Simulation summary

monoclinic HfO2 (P21/c)
functional: SevenNet-0 (machine-learned potential)
energy relative to the Pca21 structure: -24.77 meV/atom

CdHg4Se6Zn (No. 8)
functional: DFT-PBEsol
formation energy: -0.34 eV per atom

CrFeMnO4 (No. 74)
functional: DFT-r2SCAN
magnetic moment: 0.43 μB per atom
experimental value: CrFeMnO4 (spinel, Fd-3m): saturation moment per atom = 0.0357 μB

CNb (No. 194)
functional: DFT-PBE
density of states within about 0.2 eV of the Fermi level: 0.222 states/eV per atom

S2Se2TeZn5 (No. 160)
functional: Stillinger-Weber (force field)
elastic constant C44: 29.13 GPa

Al2GaInN4 (No. 6)
functional: PBE0@PBE
computed smallest direct gap: 3.202 eV

MgNi4Pb (No. 187), at 10 GPa
functional: CHGNet 0.3.0 (machine-learned potential)
volume: 13.0 Å³ per atom

Al2AsGaP2 (No. 44)
functional: PBE0@PBE
computed smallest direct gap: 2.888 eV